Calculated properties

[HSE] In4AlP2Sb3 [#8]: shortest distance between two atoms = 2.497 Å
[r²SCAN] HfTa2Nb2C5 [#12]: shortest distance between two atoms = 2.221 Å
[HSE] Ca2HfPbO6 [#14]: shortest distance between two atoms = 2.074 Å
[r²SCAN] SrPt2SnAs [P21/m]: shortest distance between two atoms = 2.494 Å
[HSE] Ga2AlB2P5 [#8]: shortest distance between two atoms = 1.972 Å
[HSE] Al4GaP3As2 [#8]: shortest distance between two atoms = 2.372 Å
[HSE] BeZnS2 [#8]: shortest distance between two atoms = 2.082 Å
[r²SCAN] Cs2BaCd2Te4 [#12]: shortest distance between two atoms = 2.784 Å
[r²SCAN] Nb5WMo4 [#123], (101) surface plane, 9.4 Å thick (remark: doubtful: the cells may differ in a second way, such as a distortion that only some of them made, so their differences needn't come from the stated change): shortest distance between two atoms = 2.453 Å
[r²SCAN] BaO6Br2 [#15]: shortest distance between two atoms = 1.654 Å
[HSE] Sr5CaO6 [#12]: shortest distance between two atoms = 2.479 Å
[r²SCAN] MgZn2 [C2/c]: shortest distance between two atoms = 2.691 Å
[GGA-PBEsol] KNaRu2O6 [#15] (remark: not the ground state): shortest distance between two atoms = 1.735 Å
[r²SCAN] Sr3Pd2Ge4 [#12]: shortest distance between two atoms = 2.434 Å
[HSE] NaCdSbS3 [C2/c]: shortest distance between two atoms = 2.436 Å
[r²SCAN] Zr3FeCu [#12]: shortest distance between two atoms = 2.296 Å
[r²SCAN] TiV4Cr [C2/m]: shortest distance between two atoms = 2.465 Å
[HSE] MgHgZnTe3 [Cm]: shortest distance between two atoms = 2.658 Å
[r²SCAN] Hf6N5 [#12]: shortest distance between two atoms = 2.217 Å
[GGA-PBEsol] MoInO4 [#14]: shortest distance between two atoms = 1.889 Å
[r²SCAN] BaAs3 [#14]: shortest distance between two atoms = 2.422 Å
[r²SCAN] MnAu2Ag6 [#12]: shortest distance between two atoms = 2.803 Å
[r²SCAN] Y2IrSi2 [#12]: shortest distance between two atoms = 2.424 Å
[HSE] MgSbSe2I [#12]: shortest distance between two atoms = 2.582 Å